First-principles data

## Ni₇Fe₅ in No. 12, (312) slab, slab: large
learned potential, on a structure that it relaxed and DFT didn't results
E_ads(H) from an ML potential on its own relaxed geometry without DFT relaxation: -0.57 eV
E_ads(S) from an ML potential on its own relaxed geometry without DFT relaxation: -2.11 eV
adsorption energy of H relative to that of S from a machine-learned potential, on a structure relaxed with that potential rather than DFT: 1.53 eV

## AlFe₁₄Ge in No. 65
DFT (r2SCAN) results
maximum local magnetic moment: 2.85 μ_B
net magnetization: 2.19 T
abs((N_↑ − N_↓)/(N_↑ + N_↓)) at E_F: 34 %
energy gain of the FM state over the most stable alternative spin configuration: 48 meV per magnetic atom

## alpha-ZnP2O6 in C2/c
an optimally tuned hybrid (PBE-based) results
tuned short-range exact-exchange mixing parameter: 36.3 %
quadratic spread of the Wannier function used to tune the functional: 0.81 Å²

## SrZnF4 in I41/a
hybrid DFT (HSE06) results
calculated direct gap E_g^dir: 7.68 eV

## Ba₃Si₆O₉N₄ in No. 143
G₀W₀@r2SCAN, before the exciton results
calculated E_g (G0W0, no excitonic correction): 7.10 eV

## Mn₄ZrCaSi₄ in No. 123
DFT (r2SCAN) results
magnetization M: 0.00 μB per atom

## SbSi₃₁O₆₄ in No. 5
DFT (r2SCAN) results
remark: the magnetic order is undecided
maximum local magnetic moment: 0.20 μ_B
net magnetization: 0.01 T

## V₅Si₃N in No. 193, (112̄1) slab
DFT (r2SCAN) results
E_surf: 2.46 J/m2

## Hg2Cd2ZnTe5 in C2
G₀W₀@r2SCAN (with r2SCAN's spin-orbit coupling added) results
calculated minimum direct band gap (G0W0+SOC): 0.82 eV
calculated energy difference between the lowest direct and fundamental quasiparticle gaps (G₀W₀ including spin–orbit coupling): 0.00 eV

## GaYGe in No. 194, (101̄4) slab
DFT (r2SCAN) results
vacuum work function: 4.03 eV

## Ta3Nb2 in I4/mmm, (110) surface
r2SCAN+rVV10 results
vacuum work function: 4.81 eV

## SnHgTl₂Se₄ in No. 121
r2SCAN+rVV10 results
mass per unit volume: 7.76 g/cc
energy relative to the most stable decomposition products: -14 meV per atom
atomization energy per atom: 2.90 eV/atom
experimental value: density = 7.7871 g/cm³ (tetragonal, X-ray density)

## HgCu₂SiTe₃S in No. 8, interstitial Cl
r2SCAN+rVV10, against HSE06's band edges results
donor transition level below the conduction band minimum: 0.27 eV
energy of the defect's acceptor level (E_VBM = 0): 0.52 eV
trap depth of the deepest defect level, relative to the nearest band edge: 0.27 eV

## Ho2TeSe2 in Fddd, (013) surface
r2SCAN+rVV10 results
remark: 4f levels left out
ionization energy: 5.42 eV

## Y5BS4 in I4/m
r2SCAN+rVV10 results
bulk modulus K: 95 GPa

## liberite (lithium beryllium silicate)
r2SCAN+rVV10, averaged at 300 K results
avg. m_h*: 3.52 m₀

## Mo2(PO4)(P2O7) in C2, (100) surface
r2SCAN+U results
E_surf: 0.38 J/m2

## grumiplucite (HgBi₂S₄)
r2SCAN+rVV10 results
hydrogenic acceptor ionization energy E_A: 7.4 meV
effective Bohr radius of a hydrogenic acceptor: 25.6 angstrom
E_b (hydrogenic donor): 3.2 meV
donor Bohr radius: 59.8 angstrom
ε_static (point-charge screening): 38.3

## RuZrH₃ in No. 221
r2SCAN+rVV10 results
mean atomic volume: 8.7 A^3/atom

## rock salt calcium selenide in No. 225
hybrid DFT (HSE06) results
calculated energy band gap: 2.96 eV
experimental value: band gap = 3.85 eV (NaCl type, single crystal, 2 K, indirect, X conduction band to Gamma valence band)

## ordered CdSe₀.₂S₀.₈ in No. 36, (510) slab
r2SCAN+rVV10 results
E_surf: 0.51 J/m2

## Sc6Pd7Al16 in Fm-3m, (111) surface
DFT (r2SCAN) results
remark: on the ScAl side of (111), C next to Sc, H to Al and Sc
final-state energy for CH₄ dissociation onto adjacent sites (r2SCAN): -0.93 eV

## AlZn₃Ba₄ in No. 25, (001) slab
DFT (r2SCAN) results
remark: on the first side of (001), N next to Ba, H to Ba and Zn
kinetic barrier to dissociation of surface-bound NH₃ with the r2SCAN meta-GGA: 0.80 eV
r2SCAN activation energy for NH₃ dissociation from the gas phase: 0.26 eV
final-state energy for NH₃ dissociation onto adjacent sites (r2SCAN): -1.68 eV
transition-state energy E_TS for dissociative adsorption of NH₃ (r²SCAN): 0.255 eV

## Sc₂TeSe₂ in No. 71
HSE06+D3 results
magnetization M: 0.00 μB per atom